DFT results

crystal & space group & case & method & d_min(Pt–Pt) [angstrom] & shortest Pt–Al distance [angstrom] & d_min(Al–Al) [angstrom] \\
\hline
Pt2Al3 & P-3m1, no. 164 & Al lattice sites left vacant at random, defect-to-lattice-site ratio 6.0:100, corresponding to 10% of the aluminum positions & PBEsol & 2.79 & 2.44 & 2.79 \\